Calculated properties

- amorphous In-Zn oxide (In:Zn = 1:3), O atom (bonded to 1 In and 4 Zn at 1.98 to 2.45 Å), defect-free, quenched sample 2: HSE06 on r2SCAN geometries (remark: such values missed their lab check; a learned potential made the glass) quadrupole coupling C_Q of ¹⁷O 3.48 MHz
- amorphous In-Ga-Zn oxide (In:Ga:Zn = 3:2:1), O atom (bonded to 1 In and 2 Ga; 3.06 Å from the defect) at an O vacancy holding two H (charge +2; as one H on metal and a hydroxyl; the missing O was bonded to 2 In, 1 Ga and 1 Zn; nearest metals Ga at 1.9 Å, Zn at 2.4 Å, In at 2.7 Å, In at 3.0 Å and In at 3.7 Å): DFT (r2SCAN) (remark: such values missed their lab check; a learned potential made the glass; the sign means little, as η is near 1) quadrupole coupling C_Q of ¹⁷O 4.78 MHz, field-gradient asymmetry η 0.91
- amorphous oxide with a metal composition of In:Ga:Zn = 2:3:1, O atom (bonded to 1 In, 1 Ga and 1 Zn; 2.60 Å from the defect) at interstitial H (charge +1; as a hydroxyl; nearest metals Ga at 2.4 Å, Ga at 2.5 Å, Ga at 2.8 Å, Ga at 2.8 Å and In at 3.2 Å): LAK on r2SCAN geometries (remark: such values missed their lab check; a learned potential made the glass) quadrupole coupling C_Q of ¹⁷O 4.10 MHz
- amorphous InGaZnO4 of low density (4.75 g/cm³), O atom (bonded to 1 In and 2 Ga; 3.91 Å from the defect) at interstitial H (charge +1; as a hydroxyl; nearest metals Ga at 2.5 Å, In at 2.8 Å, In at 2.9 Å, In at 3.0 Å and In at 3.0 Å): DFT (r2SCAN) (remark: such values missed their lab check; a learned potential made the glass; includes a lasting rearrangement of the glass) quadrupole coupling C_Q of ¹⁷O 5.22 MHz, field-gradient asymmetry η 0.30
- amorphous In-Ga oxide (In:Ga = 1:2), O atom (bonded to 1 In and 2 Ga; 2.29 Å from the defect) at an O vacancy (charge 0; the missing O was bonded to 1 In and 3 Ga; nearest metals In at 1.8 Å, Ga at 1.9 Å, Ga at 2.3 Å, Ga at 2.3 Å and Ga at 3.2 Å): HSE06 on r2SCAN geometries (remark: such values missed their lab check; a learned potential made the glass) quadrupole coupling C_Q of ¹⁷O -3.65 MHz
- amorphous oxide with a metal composition of In:Ga:Zn = 1:4:1, O atom (bonded to 3 Ga; 2.71 Å from the defect) at interstitial H (charge -1; as H on metal; nearest metals Zn at 1.6 Å, Ga at 1.8 Å, Ga at 2.7 Å, Ga at 3.4 Å and Ga at 3.4 Å): HSE06 on r2SCAN geometries (remark: such values missed their lab check; a learned potential made the glass; usually not the lowest form at this charge) quadrupole coupling C_Q of ¹⁷O 6.96 MHz
- amorphous In-Zn oxide (In:Zn = 5:1), O atom (bonded to 3 In and 1 Zn at 2.13 to 2.16 Å), defect-free, quenched sample 2: HSE06 on r2SCAN geometries (remark: such values missed their lab check; a learned potential made the glass) quadrupole coupling C_Q of ¹⁷O 2.67 MHz
- amorphous oxide with a metal composition of In:Ga:Zn = 3:1:1, O atom (bonded to 3 In; 2.07 Å from the defect) at interstitial H (charge +1; as a hydroxyl; nearest metals In at 2.6 Å, In at 2.7 Å, Zn at 2.9 Å, In at 2.9 Å and In at 3.1 Å): LAK on r2SCAN geometries (remark: such values missed their lab check; a learned potential made the glass) quadrupole coupling C_Q of ¹⁷O 4.95 MHz
- amorphous ternary oxide containing indium and zinc in a mole ratio of 2 to 1, O atom (bonded to 2 In and 1 Zn; 2.04 Å from the defect) at an O vacancy holding two H (charge +2; as one H on metal and a hydroxyl; the missing O was bonded to 4 In; nearest metals In at 2.1 Å, In at 2.2 Å, In at 2.7 Å, In at 3.1 Å and In at 3.5 Å): HSE06 on r2SCAN geometries (remark: such values missed their lab check; a learned potential made the glass; the sign means little, as η is near 1) quadrupole coupling C_Q of ¹⁷O 4.63 MHz
- amorphous form of Ga2O3, O atom (bonded to 3 Ga; 2.53 Å from the defect) at an O vacancy (charge +2; the missing O was bonded to 3 Ga; nearest metals Ga at 2.4 Å, Ga at 2.5 Å, Ga at 2.6 Å, Ga at 3.5 Å and Ga at 3.5 Å): LAK on r2SCAN geometries (remark: such values missed their lab check; a learned potential made the glass; includes a lasting rearrangement of the glass) quadrupole coupling C_Q of ¹⁷O 5.83 MHz
- amorphous oxide with a metal composition of In:Ga:Zn = 1:3:2, O atom (bonded to 3 Ga; 3.81 Å from the defect) at an O vacancy holding one H (charge -1; as H on metal; the missing O was bonded to 2 In, 1 Ga and 1 Zn; nearest metals In at 2.0 Å, In at 2.2 Å, Ga at 2.2 Å, Zn at 2.3 Å and Ga at 3.5 Å): HSE06 on r2SCAN geometries (remark: such values missed their lab check; a learned potential made the glass; metals trap two of the electrons, and in HSE06 such forms are almost never as stable as charge +1) quadrupole coupling C_Q of ¹⁷O 5.73 MHz
- amorphous oxide with a metal composition of In:Ga:Zn = 2:1:1, O atom (bonded to 2 In, 1 Ga and 1 Zn; 3.50 Å from the defect) at interstitial H (charge -1; as a hydroxyl; nearest metals Ga at 2.5 Å, Ga at 2.6 Å, In at 2.7 Å, In at 2.7 Å and In at 2.8 Å): DFT (r2SCAN) (remark: such values missed their lab check; a learned potential made the glass; metals trap two of the electrons, and in HSE06 such forms are almost never as stable as charge +1; includes a lasting rearrangement of the glass) quadrupole coupling C_Q of ¹⁷O -2.94 MHz, field-gradient asymmetry η 0.60
- amorphous oxide with a metal composition of In:Ga:Zn = 1:1:2, O atom (bonded to 2 In and 1 Ga; 3.17 Å from the defect) at an O vacancy (charge 0; the missing O was bonded to 1 In, 1 Ga and 2 Zn; nearest metals Zn at 1.8 Å, Ga at 2.1 Å, In at 2.5 Å, Zn at 2.6 Å and Zn at 2.9 Å): HSE06 on r2SCAN geometries (remark: such values missed their lab check; a learned potential made the glass) quadrupole coupling C_Q of ¹⁷O 3.91 MHz
- amorphous oxide with a metal composition of In:Ga:Zn = 5:1:3, O atom (bonded to 3 In and 1 Zn at 2.01 to 2.22 Å), defect-free quenched configuration #3: DFT (r2SCAN) (remark: such values missed their lab check; a learned potential made the glass) quadrupole coupling C_Q of ¹⁷O 1.60 MHz, field-gradient asymmetry η 0.54
- amorphous oxide with a metal composition of In:Ga:Zn = 4:2:3, O atom (bonded to 3 In at 2.07 to 2.17 Å), defect-free quenched configuration #5: DFT (r2SCAN) (remark: such values missed their lab check; a learned potential made the glass) quadrupole coupling C_Q of ¹⁷O 4.44 MHz, field-gradient asymmetry η 0.30
- amorphous In-Ga-Zn oxide (In:Ga:Zn = 1:1:4), O atom (bonded to 1 Ga and 3 Zn; 3.56 Å from the defect) at interstitial H (charge +1; as a hydroxyl; nearest metals Ga at 2.5 Å, Zn at 2.5 Å, Zn at 2.5 Å, Zn at 2.6 Å and Zn at 2.9 Å): DFT (r2SCAN) (remark: such values missed their lab check; a learned potential made the glass) quadrupole coupling C_Q of ¹⁷O -3.22 MHz, field-gradient asymmetry η 0.50
- amorphous ternary oxide containing indium and gallium in a mole ratio of 3 to 1, O atom (bonded to 4 In; 2.34 Å from the defect) at an O vacancy (charge +2; the missing O was bonded to 4 In; nearest metals In at 2.4 Å, In at 2.5 Å, In at 2.6 Å, In at 3.1 Å and In at 3.2 Å): DFT (r2SCAN) (remark: such values missed their lab check; a learned potential made the glass; includes a lasting rearrangement of the glass) quadrupole coupling C_Q of ¹⁷O -1.95 MHz, field-gradient asymmetry η 0.49
- amorphous oxide with a metal composition of In:Ga:Zn = 3:1:2, O atom (bonded to 2 In and 2 Zn; 3.58 Å from the defect) at an O vacancy holding two H (charge +2; as one H on metal and a hydroxyl; the missing O was bonded to 2 In, 1 Ga and 1 Zn; nearest metals In at 2.0 Å, In at 2.2 Å, Ga at 2.2 Å, Zn at 2.9 Å and Ga at 3.4 Å): HSE06 on r2SCAN geometries (remark: such values missed their lab check; a learned potential made the glass) quadrupole coupling C_Q of ¹⁷O 2.91 MHz
- amorphous form of In2O3, O atom (bonded to 4 In at 2.14 to 2.28 Å), defect-free quenched configuration #1: r2SCAN with semicore states (remark: such values missed their lab check; a learned potential made the glass) quadrupole coupling C_Q of ¹⁷O -1.58 MHz
- amorphous In-Ga oxide (In:Ga = 1:5), O atom (bonded to 2 In and 1 Ga; 1.67 Å from the defect) at an O vacancy holding two H (charge +2; as one H on metal and a hydroxyl; the missing O was bonded to 1 In and 3 Ga; nearest metals Ga at 1.9 Å, Ga at 2.2 Å, Ga at 2.3 Å, In at 2.5 Å and Ga at 3.6 Å): LAK on r2SCAN geometries (remark: such values missed their lab check; a learned potential made the glass) quadrupole coupling C_Q of ¹⁷O 3.78 MHz
- amorphous oxide with a metal composition of In:Ga:Zn = 5:1:6, O atom (bonded to 1 In and 3 Zn at 1.93 to 2.08 Å), defect-free quenched configuration #4: LAK on r2SCAN geometries (remark: such values missed their lab check; a learned potential made the glass) quadrupole coupling C_Q of ¹⁷O -2.46 MHz
- amorphous ternary oxide containing gallium and zinc in a mole ratio of 5 to 1, O atom (bonded to 2 Ga and 2 Zn at 1.92 to 2.10 Å), defect-free quenched configuration #1: LAK on r2SCAN geometries (remark: such values missed their lab check; a learned potential made the glass; the sign means little, as η is near 1) quadrupole coupling C_Q of ¹⁷O -1.62 MHz
- amorphous ternary oxide containing indium and gallium in a mole ratio of 1 to 1, O atom (bonded to 1 In and 2 Ga; 3.02 Å from the defect) at an O vacancy holding one H (charge +1; as H on metal; the missing O was bonded to 1 In and 2 Ga; nearest metals Ga at 1.8 Å, In at 2.0 Å, Ga at 2.7 Å, Ga at 3.0 Å and In at 3.2 Å): HSE06 on r2SCAN geometries (remark: such values missed their lab check; a learned potential made the glass; the sign means little, as η is near 1) quadrupole coupling C_Q of ¹⁷O 3.76 MHz
- amorphous In-Ga-Zn oxide (In:Ga:Zn = 1:2:1), O atom (bonded to 2 Ga and 1 Zn at 1.83 to 2.09 Å), defect-free, quenched sample 2: LAK on r2SCAN geometries (remark: such values missed their lab check; a learned potential made the glass) quadrupole coupling C_Q of ¹⁷O 3.82 MHz